{"compound": "dissociation of adsorbed CH3OH into adsorbed CH2OH and H on F-precovered Rh(111) (11.9 F atoms per nm²)", "system": "1.01 nm² surface supercell", "method": "harmonic transition-state theory on RPBE//rev-vdW-DF2", "remark": "the barrier may be too high, as the path starts above the reactants' lowest state; only an estimate, as no saddle converged", "log10 of the forward rate coefficient in s⁻¹ at 200 °C": -6.9, "log10 of the forward rate coefficient in s⁻¹ at 300 °C": -3.6, "log10 of the forward rate coefficient in s⁻¹ at 400 °C": -1.3}
{"compound": "the aqueous oxidation of the Si-Si bond of SiH(SiH3)F-SiH3 (a cluster model of silicon) by ClO⁻", "system": "3 further explicit waters, etchant at 1 mol/L, multistep oxidation", "method": "LC-ωPBE-D3(BJ)/SMD//B3LYP-D4", "remark": "this method missed its lab check; the change with temperature is unreliable; only the oxidant's O transfer was searched, and its Cl transfer may be much faster", "decadic logarithm of the Eyring–Polanyi rate per bond in s⁻¹ at 80 °C with etchant at 1 mol dm⁻³": 2.5}
{"compound": "clean Al(111)", "system": "band of the antisymmetric Mo-Cl stretch of Cl bonded to Al and Mo (mixed with the antisymmetric Al-Mo stretch of Mo bonded to four Al and four Cl; Al-Cl stretch of Cl bonded to Al and Mo; one mode per cell) at the reacting site after the step MoCl5 → MoCl4* + Cl*, 1.1 nm² supercell", "method": "r2SCAN+rVV10", "remark": "not checked against measurements; the product may have lower forms", "absolute IR intensity A per cell (E-field perpendicular to the surface) [km/mol]": 2.0}
{"compound": "beta-Si3N4", "system": "B on the Si site complexed with C on the N site, 3-fold Si-coordinated N site, mean distance 1.74 Å, total magnetic moment 1 μB for q = -1 and 0 μB for q = -2, metastable configuration for q = -1", "method": "HISS", "remark": "the pair isn't bound at some charges; such barriers missed their lab check, and real ones can be far lower", "classical electron-capture energy barrier from the crossing of the configuration-coordinate curves, initial charge -1 [eV]": 1.45, "Marcus barrier for electron capture in charge state -1 [eV]": 1.27, "hole capture barrier from Marcus theory (initial charge state -2) [eV]": 2.49}
{"compound": "zincblende ZnS", "space_group": "F-43m, No. 216", "system": "Pd in an interstitial position", "method": "HSE06", "d_min(Pd–S), q = +2 [angstrom]": 2.46, "d_min(Pd–Zn), q = +1 [angstrom]": 2.55, "d_min(Pd–S), q = 0 [angstrom]": 2.39}
{"compound": "a-InGaZnO (In:Ga:Zn = 10:1:1)", "system": "O atom (bonded to 3 In and 1 Zn; to 4 In without the defect; 3.05 Å from the defect) at an O vacancy holding one H (charge -1; as H on metal; the missing O was bonded to 4 In; nearest metals In at 2.0 Å, In at 2.4 Å, Zn at 2.6 Å, In at 2.8 Å and In at 2.8 Å)", "method": "LAK on r2SCAN geometries", "remark": "such values missed their lab check; a learned potential made the glass; it may ionize in a larger cell; metals trap two of the electrons, and in HSE06 such forms are almost never as stable as charge +1; includes a lasting rearrangement of the glass", "nuclear quadrupole coupling constant C_Q of ¹⁷O [MHz]": 3.50}
{"compound": "initially bare ZrN(100), after adsorbing 2.4 S per nm²", "system": "removal of one surface atom as Zr(g), 0.84 nm² cell", "method": "RPBE//r2SCAN+rVV10", "remark": "not checked against measurements; an upper bound", "lowest-energy removal cost among the sites examined, any ligands taken off the surface [eV]": 8.18}
{"compound": "short-circuited TiN(111)/Hf0.5Zr0.5O2(001)/TiN(111) capacitor with a polar Pca2_1 film and Ti-terminated electrodes", "system": "8 cation planes thick, ordered alloy, rock-salt TiN strained to fit the film, abrupt single-domain model, polarization counted from cubic fluorite, polarized from bottom to top, with one added H atom in the bottom electrode, one per 79 Å², neutral cell", "method": "r2SCAN+rVV10", "remark": "not checked against measurements; the film became distorted at an interface", "nearest-neighbour Ti distance of the extra H after relaxation [angstrom]": 1.74, "nearest-neighbour N distance of the extra H after relaxation [angstrom]": 1.91}
{"compound": "N2H4 adsorbed on Ru(0001) precovered with 3.1 Me-amd per nm²", "system": "1.59 nm² cell, Me-amd: N,N'-dimethylacetamidinate", "method": "RPBE//rev-vdW-DF2", "remark": "the same calculation in rev-vdW-DF2 missed its lab check on clean surfaces; the clean surface's cell may differ in width", "coverage-induced change in adsorption energy from the clean surface (positive if weaker) [eV]": 1.41}
{"compound": "reconstructed clean m-HfO2(001) surface, subsequently with S substituted for O at 2.8 nm⁻²", "system": "recoil ejection of HfS from the surface, outward-normal kick to the whole HfS group incl. shared ligands, 4 Hf-O, 1 Hf-S and 1 S-Hf bonds to the surface, Hf 1.16 Å below the highest atom, 1.06 nm² cell, 0 K, one trajectory, 18.43 eV recoil", "method": "r2SCAN molecular dynamics", "potential energy change ΔV at 128.03 fs along the trajectory [eV]": 11.80, "potential energy change ΔV at 161.03 fs along the trajectory [eV]": 12.63, "potential energy change ΔV at 201.88 fs along the trajectory [eV]": 12.18, "potential energy change ΔV at 247.37 fs along the trajectory [eV]": 13.28}
{"compound": "a-InGaZnO (In:Ga:Zn = 1:1:4)", "system": "Zn atom (bonded to 4 O at 1.90 to 2.05 Å), undefected host, quenched structure no. 6", "method": "HSE06 on r2SCAN geometries", "remark": "such values missed their lab check; a learned potential made the glass", "C_Q (e²qQ/h) of ⁶⁷Zn [MHz]": -25.2}
{"compound": "Ru at the Σ7 (321)[-111] symmetric tilt grain boundary in bcc Mo", "system": "substituting for Mo, 5.38 solute atoms per nm²", "method": "r2SCAN", "remark": "the solute changed the boundary's structure", "min. Ru-Mo interatomic distance, d_min [angstrom]": 2.47, "shortest Ru-Ru contact [angstrom]": 2.73, "ruthenium solute charge by Bader partitioning [e]": -0.82, "solute-induced expansion normal to the boundary (relative to the clean boundary) [angstrom]": -0.17}